## La3NPBi(110) (space group P21/m, No. 11), 7.7 Å thin film
HSE06 hybrid DFT results
calculated smallest direct gap: 0.937 eV

## Yb2OS2(010) (space group P21/c, No. 14), 10.0 Å thin film
HSE06 hybrid DFT results
remark: 4f levels left out
calculated band gap: 3.37 eV

## Pd3Sc2Mg (space group P4/mmm, No. 123)
MACE-MPA-0 (machine-learned potential) results
bulk modulus: 93 GPa

## Al3GaSi2O10 (space group Cm)
r2SCAN meta-GGA results
formation energy: -2.90 eV per atom

## AlZn2Pt5(100) (space group Pbam, No. 55), 5.4 Å thin film
HSE06 hybrid DFT results
remark: doubtful
density of states within about 0.2 eV of the Fermi level: 0.283 states/eV per atom

## Cu4RhTa (space group F-43m, No. 216), Pd(Cu), 25% Pd doping
DFT (PBEsol) results
density of states within about 0.4 eV of the Fermi level: 0.555 states/eV per atom

## CuSc4Mg3(110) (space group P4/mmm, No. 123), 4.6 Å thin film
DFT (PBEsol) results
work function: 3.51 eV

## CuPS(010) (space group Pnma, No. 62), 8.8 Å thin film
PBEsol+D3 results
work function: 5.04 eV

## Ga3AlY2La2 (space group P-4m2, No. 115)
DFT (PBEsol) results
formation energy: -0.54 eV per atom

## NiIr3, (100) thin film, around 8 angstroms thick, outermost iridium swapped out for ruthenium
DFT (PBEsol) results
work function: 5.12 eV

## Ni3Pt3Mo(0001) (space group P63/m, No. 176), 8.6 Å thin film
vdW-DF2 results
remark: doubtful: it includes the strain energy of another functional's geometry
surface energy: 1.10 J/m²

## Zr2TiGeO8 (space group P2), Bi substituting for Ge, 1 in 4
HSE06 hybrid DFT results
calculated widest gap near the Fermi level: 1.840 eV
calculated gap between filled and empty levels: 1.087 eV
net spin moment of the cell: 1 μB
largest spin moment on one atom: 0.170 μB